Calculated properties

crystal	symmetry	system	functional	result
Ti7MnGe4	C2/m	+1.6% biaxial strain in the (001) plane, other dimensions held	DFT-HSE06	N(E) within ~0.4 eV of EF 0.539 states/eV per atom; elastic strain energy 9.383 meV/atom; mean biaxial stress (tension positive) 5.844 GPa
Mg2Cu2Al	Immm	-	DFT-r2SCAN	N(E) within ~0.2 eV of EF 0.292 states/eV per atom; unscreened plasma energy averaged over polarisation directions 6.754 eV; direction-averaged ρλ 10.93 10⁻¹⁶ Ω m²